Calculated properties

orthorhombic FeTe2 by LDA → D(E) averaged from about 0.4 eV below to about 0.4 eV above E_F 0.433 states/eV per atom
ScZn3 (P63/mmc, no. 194), Sc-site Hf, doped with 25% hafnium by SCAN → D(E) averaged from about 0.4 eV below to about 0.4 eV above E_F 0.400 states/eV per atom
As3B2Ga (P3m1, no. 156), Ga-site Si (site 2 of 2), doped with 25% silicon by r2SCAN → D(E) averaged from about 0.4 eV below to about 0.4 eV above E_F 0.168 states/eV per atom
CCrNTi (R3m, no. 160), at a (0001) biaxial strain of +2% by r2SCAN (remark: not the ground state) → D(E) averaged from about 0.4 eV below to about 0.4 eV above E_F 0.326 states/eV per atom, spin polarization near E_F 39.38 %, maximum site-projected spin moment 2.442 Bohr magnetons
AgNb3 (P2/m, no. 10) by r2SCAN → D(E) averaged from about 0.4 eV below to about 0.4 eV above E_F 0.800 states/eV per atom
NbO6Pb2Zr (Fm-3m, no. 225) by LDA → D(E) averaged from about 0.4 eV below to about 0.4 eV above E_F 0.368 states/eV per atom
P3SY4 (Pm-3m, no. 221) by PBE → D(E) averaged from about 0.4 eV below to about 0.4 eV above E_F 0.203 states/eV per atom, arithmetic mean of the Voigt and Reuss shear moduli 61.31 GPa, polycrystalline Young's modulus (Hill) 149.7 GPa, frequency of the highest optical mode at Γ in the computed cell 287.2 cm-1, E_mix (ref. YS and YP, both Fm-3m) -61.15 meV/atom
WC-type NNb, neutral vacant Nb site, 36-atom host supercell by PBEsol → D(E) averaged from about 0.4 eV below to about 0.4 eV above E_F 0.209 states/eV per atom
PtSTe (P-3m1, no. 164), Te-site Bi, sublattice concentration 1/8 by PBE+D3(BJ) → D(E) averaged from about 0.4 eV below to about 0.4 eV above E_F 0.427 states/eV per atom
ordered Sn0.375Si0.125Ge0.5 (P3m1, no. 156), neutral vacant Ge site (site 2 of 4), 32-atom host supercell by PBE → D(E) averaged from about 0.4 eV below to about 0.4 eV above E_F 0.234 states/eV per atom
Hf2AgCd (P4mm), neutral Ag-on-Hf antisite (next to 4 Ag and 8 Hf), under -1.5% of biaxial strain in the (001) plane, 32-atom cell by vdW-DF-C09 → D(E) averaged from about 0.4 eV below to about 0.4 eV above E_F 0.513 states/eV per atom
BiCa6N2Si (Fm-3m, no. 225), neutral Bi-on-Si antisite defect, 40-atom host supercell by LDA → D(E) averaged from about 0.4 eV below to about 0.4 eV above E_F 0.377 states/eV per atom
face-centered cubic Pd, substitutional Cd, sublattice concentration 1/27 by PBEsol (remark: doubtful) → D(E) averaged from about 0.4 eV below to about 0.4 eV above E_F 1.425 states/eV per atom
Pt3S2Se6Sn (P3m1, no. 156), neutral vacant Pt site (site 1 of 3), 36-atom host supercell by PBE+D3(BJ) (remark: doubtful: it relaxed to a cell whose proportions differ from the given one's by over 8%) → D(E) averaged from about 0.4 eV below to about 0.4 eV above E_F 0.328 states/eV per atom
Cu4ScY3 (Im-3m, no. 229) by WC → D(E) averaged from about 0.4 eV below to about 0.4 eV above E_F 0.760 states/eV per atom
Al3Sc (P4/mmm, no. 123), Al-site Ge (site 1 of 2), -1.5% equibiaxial strain parallel to (001), Ge doping level 8.33% by RPBE → D(E) averaged from about 0.4 eV below to about 0.4 eV above E_F 0.358 states/eV per atom